Formula & Case & Method & Remark & Result \\
\hline
elementary step AlCl$_2$* + * → AlCl* + Cl* on θ-CuAl$_2$(001) with Al termination & - & RPBE//rev-vdW-DF2 & - & E$_{TS}$ − E$_{IS}$, with the adsorbed reactant as initial state 0.35 eV \\
the reaction Rh(CH3)(CO)2* → Rh(CO)2* + CH3* on Al/Rh-terminated RhAl(110) & - & RPBE//rev-vdW-DF2 & - & E$_{TS}$ − E$_{IS}$, with the adsorbed reactant as initial state 0.65 eV \\
reaction Mo((CH3)3CN)2(N(CH3)2)2* → Mo((CH3)3CN)2(N(CH3)2)* + N(CH3)2* on Mo(110) precovered with 9.1 H per nm² & in-plane cell area 1.75 nm² & r2SCAN+rVV10//rev-vdW-DF2 & the same calculation in rev-vdW-DF2 missed its lab check on clean surfaces' barriers & E$_{TS}$ − E$_{IS}$, with the adsorbed reactant as initial state 0.72 eV; apparent activation energy relative to the gas-phase reactant -4.08 eV; change in apparent activation energy relative to the clean surface, both measured from the gas phase 0.46 eV \\
CH$_3$C(CH)OH(a) → CH$_3$C(CH)O(a) + H(a) on CoAl(110)-Al/Co & - & r2SCAN+rVV10//rev-vdW-DF2 & the same calculation in rev-vdW-DF2 missed its lab check; the slab's lower magnetic state isn't used & E$_{TS}$ − E$_{IS}$, with the adsorbed reactant as initial state 0.47 eV \\
elementary step AlCl$_2$* + * → AlCl* + Cl* on Rh(211) & - & RPBE//rev-vdW-DF2 & the top lies below the separated reactants or products & E$_{TS}$ − E$_{IS}$, with the adsorbed reactant as initial state -0.07 eV \\
side-chain bond scission in cyclo[C(C(CH)(CH$_3$))CHCHC(CH$_2$)CHCH]* to form cyclo[C(C(C)(CH$_3$))CHCHC(CH$_2$)CHCH]* and H* on Ru(0001) & - & rev-vdW-DF2 & this method missed its lab check & E$_{TS}$ − E$_{IS}$, with the adsorbed reactant as initial state 0.26 eV \\
reaction Al(N(CH3)2)2(dmap)* → Al(N(CH3)2)2* + dmap* on Al/Ni-terminated NiAl(110) & dmap: 1-dimethylamino-2-propoxide & RPBE//rev-vdW-DF2 & - & E$_{TS}$ − E$_{IS}$, with the adsorbed reactant as initial state 1.12 eV; apparent activation energy relative to the gas-phase reactant 0.87 eV \\
H atom transfer from adsorbed Si$_2$H$_6$ to the Si-terminated TaSi$_2$(10$\bar{1}$2) surface, leaving SiH$_3$SiH$_2$* & - & r2SCAN+rVV10//rev-vdW-DF2 & the same calculation in rev-vdW-DF2 missed its lab check; an adsorbate has partly split; it probably has a faster way to split; the saddle is mainly another motion than the bond's breaking; further bonds break past the saddle & E$_{TS}$ − E$_{IS}$, with the adsorbed reactant as initial state 0.21 eV \\
elementary step cyclo[CCCH$_2$CH$_2$CCCH$_2$CH]* → cyclo[CCCH$_2$CHCCCHCH$_2$]* + H* on the Ir(211) surface & - & RPBE//rev-vdW-DF2 & - & E$_{TS}$ − E$_{IS}$, with the adsorbed reactant as initial state 0.91 eV \\
surface step cyclo[CH$_2$CH$_2$CH$_2$CHCH]* → cyclo[CH$_2$CH$_2$CHCHCH]* + H* on the Ru/Si-terminated CsCl-type RuSi(110) surface & - & rev-vdW-DF2 & this method missed its lab check & E$_{TS}$ − E$_{IS}$, with the adsorbed reactant as initial state 0.95 eV; apparent activation energy relative to the gas-phase reactant -0.11 eV \\
HCHO(ads) → HCO(ads) + H(ads) on Si-terminated C54-phase TiSi$_2$(111) & - & optB88-vdW//rev-vdW-DF2 & the same calculation in rev-vdW-DF2 missed its lab check & E$_{TS}$ − E$_{IS}$, with the adsorbed reactant as initial state 0.99 eV; apparent activation energy relative to the gas-phase reactant -0.54 eV \\
Cl atom transfer from adsorbed SiClI to the Si-terminated Mo$_3$Si(110) surface, leaving SiI* & - & r2SCAN+rVV10//rev-vdW-DF2 & the same calculation in rev-vdW-DF2 missed its lab check & E$_{TS}$ − E$_{IS}$, with the adsorbed reactant as initial state 0.61 eV \\